With r2SCAN on HSE06 geometries, we obtain for Mg on Al's site in θ-Al2O3 in C2/m (charge 0, spin 1/2, on the Al site with 6 O at a mean 1.93 Å, about C1 symmetry, nucleus: O with 3 Al at 1.77 to 1.87 Å, 2.64 Å from the atom with the most spin) (remark: HSE06, which gave the structure, may spread the hole too far; in a test radical the isotropic part was over 25% off the all-electron value) a ¹⁷O isotropic hyperfine coupling constant of -11.1 MHz and an anisotropic ¹⁷O hyperfine coupling constant b (A∥ = a + 2b) of -10.7 MHz.
With PBEsol on HSE06 geometries, we obtain for the O-Sn pair (Oᵢ–Sn_Hf) in monoclinic hafnium oxide in P2₁/c (charge -1, spin 1/2, about C1 symmetry, nucleus: O with 2 O at 2.04 to 2.31 Å and 3 Hf at 2.10 to 2.34 Å, part of the defect and with the most spin) (remark: this charge is never the stable one) a ¹⁷O isotropic hyperfine coupling constant of -34.8 MHz, an anisotropic ¹⁷O hyperfine coupling constant b (A∥ = a + 2b) of -83.9 MHz, an eQV_zz/h at the ¹⁷O nucleus of -7.15 MHz and an atomic spin population (Voronoi partitioning) of 0.528 electrons.
With r2SCAN on HSE06 geometries, we obtain for the Sc-F pair (Sc_Zr–F_O) in monoclinic zirconia in P2₁/c (charge +1, spin 1/2, on the O site with 3 Zr at a mean 2.09 Å, about C1 symmetry, nucleus: O with 1 Sc at 2.16 Å and 2 Zr at 2.19 to 2.26 Å, with the most spin) (remark: in a test radical the isotropic part was over 25% off the all-electron value) a ¹⁷O isotropic hyperfine coupling constant of -81.7 MHz and an anisotropic ¹⁷O hyperfine coupling constant b (A∥ = a + 2b) of -106 MHz.